Computed values

[HSE] K3WO3F3 (space group R3, No. 146), neutral oxygen vacancy (V_O), 30-atom cell: theoretical width of the largest electronic gap close to E_F = 3.474 eV, theoretical occupied-unoccupied gap = 2.376 eV [experimental value: undoped K3WO3F3 (phase not stated): band gap 4.3 eV (single crystal, inter-band transition energy)]
[vdW-DF2] NbCo6Al5 (space group Cmmm, No. 65), (010) face, 12.2 Å film: D(E) averaged from about 0.2 eV below to about 0.2 eV above E_F = 0.594 states/eV per atom, spin polarization P close to the Fermi level = 0.51 %, largest local magnetic moment (spin contribution) = 0.083 Bohr magnetons
[HSEsol] YScAsTe (space group R3m), (11-20) surface, 4.0 Å film: vacuum work function = 3.90 eV
[PET-MAD-S 1.6 (machine-learned potential)] AuCuIn (space group I4/mmm, No. 139): ΔH_f = -0.13 eV per atom
[GGA-PBEsol] Co2PtNi8 (space group C2/m, No. 12): ΔH_f = -0.03 eV per atom
[GGA-PBEsol] Mg4Au2Sn (space group R-3m), In substituting for Sn, 1 in 4: ΔE_sub = 0.06 eV
[WC] Li2ZnSi (space group F-43m, No. 216), (110) face, 8.5 Å film (remark: doubtful: it includes the strain energy of another functional's geometry): surface energy = 0.79 J/m²
[BEEF-vdW] InSb (space group P3m1): theoretical occupied-unoccupied gap = 0.000 eV
[HISS] IrSbS (space group Pca21, No. 29), (100) face, 9.0 Å film: ionization potential (IP) = 5.47 eV
[r²SCAN] TaTiNb4Ge4 (space group P4/m, No. 83) (remark: doubtful: two programs disagree under PBEsol): extinction coefficient k at 589 nm = 3.206
[PET-MAD-S 1.6 (machine-learned potential)] CaInGe (space group P63/mmc), Ba substituting for Ca (next to 6 Ge), 1 in 12: ΔE_sub = -0.31 eV
[SCAN+rVV10] HfSn2S2Se4, sheet: electron affinity (EA) = 5.54 eV